DFT results

hydroxylated monoclinic ZrO2(001) with 7.5 bridging OH/nm², reaction O-H* + AlCl3 → O-AlCl2* + HCl (first ligand exchange), surface supercell of 1.07 nm²
functional: transition-state theory on HSE06-D3(BJ)//r²SCAN+rVV10
remark: r2SCAN+rVV10 missed its lab check on barriers; a higher saddle may lie on the way; a lower path may exist
log10 of the rate constant in s⁻¹ from the adsorbed state at 100 °C: 2.4
log10 of the rate constant in s⁻¹ from the adsorbed state at 200 °C: 4.9
log10 of the rate constant in s⁻¹ from the adsorbed state at 300 °C: 6.5
log10 of the rate constant in s⁻¹ from the adsorbed state at 400 °C: 7.7

H/Si(001)-(2×1), H-covered everywhere but the reaction site, reaction GeH3Cl(g) → GeH3* + Cl* (dissociative adsorption) at neighbouring atoms of two dimers in one row (bare Si and bare Si), surface supercell of 2.36 nm²
functional: transition-state theory on HSE06-D3(BJ)//r²SCAN+rVV10
remark: r2SCAN+rVV10 missed its lab check on barriers
log10 of the rate constant in s⁻¹ from the adsorbed state at 1000 °C: 12.0

otherwise H-covered Ge(001)-2×1, reaction Ga(C2H5)2* → GaH(C2H5)* + C2H4(g) (β-hydride elimination; the group's β H atom goes to the Ga atom that bore the alkyl) at the two atoms of one dimer (Ge-Ga(C2H5)2 and Ge-H), 2.56 nm² cell
functional: transition-state theory on ωB97M-V//r²SCAN+rVV10
remark: not checked against measurements
lg(k/s⁻¹) at 300 °C: 0.1
lg(k/s⁻¹) at 400 °C: 2.0
lg(k/s⁻¹) at 500 °C: 3.4

α-cristobalite SiO2(101) surface with 4.9 single silanol groups/nm², reaction O-SiH2(NHtBu)* + iPrOH → O-SiH2(OiPr)* + tBuNH2 (co-reactant's ligand exchange; following O-H* + SiH2(NHtBu)2 → O-SiH2(NHtBu)* + tBuNH2; the grafted Si is bonded to one O of the surface), simulation cell of area 1.63 nm²
functional: transition-state theory on HSE06-D3(BJ)//r²SCAN+rVV10 with a ωB97M-V cluster correction
remark: r2SCAN+rVV10 missed its lab check on barriers; a higher saddle may lie on the way
log10 of the rate constant (s⁻¹) for reaction from the adsorbed state at 100 °C: 1.3
log10 of the rate constant (s⁻¹) for reaction from the adsorbed state at 200 °C: 3.5
log10 of the rate constant (s⁻¹) for reaction from the adsorbed state at 300 °C: 5.0
log10 of the rate constant (s⁻¹) for reaction from the adsorbed state at 400 °C: 6.0

pristine anatase TiO2(101), reaction SiCl3* → SiCl2* + Cl* (further dissociation; following Si2Cl6 → SiCl3* + SiCl3*; the grafted Si is bonded to one O of the surface; SiCl3 = trichlorosilyl), surface supercell of 1.16 nm²
functional: transition-state theory on HSE06-D3(BJ)//r²SCAN+rVV10
remark: not checked against measurements; its electronic state is in doubt; other bonds change too
log₁₀ of the first-order rate constant for crossing the barrier from the start of the path, in s⁻¹, at 100 °C: -9.6
log₁₀ of the first-order rate constant for crossing the barrier from the start of the path, in s⁻¹, at 200 °C: -5.0
log₁₀ of the first-order rate constant for crossing the barrier from the start of the path, in s⁻¹, at 300 °C: -2.0
log₁₀ of the first-order rate constant for crossing the barrier from the start of the path, in s⁻¹, at 400 °C: 0.1

clean β2(2×4)-reconstructed InAs(001), reaction Al(CH3)3(g) → Al(CH3)2* + CH3* (dissociative adsorption; Al(CH3)2 goes to the As atom and CH3 to the In atom) at a threefold atom at the trench's edge and the dimer atom that it bears (bare In and bare As), surface supercell of 2.96 nm²
functional: transition-state theory on HSE06-D3(BJ)//r²SCAN+rVV10
remark: r2SCAN+rVV10 missed its lab check on barriers
log10 of the rate constant in s⁻¹ from the adsorbed state at 400 °C: 12.2

otherwise H-covered diamond(001)-2×1, reaction BH2* → BH* + H* (decomposition of an adsorbed fragment; the group's H moves to a surface C atom that is bonded to its site) at the two atoms of one dimer (C-BH2 and bare C), surface supercell of 1.01 nm²
functional: transition-state theory on ωB97M-V//r²SCAN+rVV10
remark: r2SCAN+rVV10 missed its lab check on barriers; the surface rearranged as it relaxed
lg(k/s⁻¹) at 700 °C: 7.8
lg(k/s⁻¹) at 900 °C: 8.8
lg(k/s⁻¹) at 1100 °C: 9.4

2×1 reconstruction of the clean Si(001) surface, reaction Bi (adatom) + Si (top layer) → Bi (top layer) + Si (adatom) (an adatom's exchange into the top layer), surface supercell of 2.36 nm²
functional: transition-state theory on r²SCAN+rVV10
remark: not checked against measurements
lg(k/s⁻¹) at 400 °C: 3.2
lg(k/s⁻¹) at 600 °C: 5.5
lg(k/s⁻¹) at 800 °C: 6.9
lg(k/s⁻¹) at 1000 °C: 7.9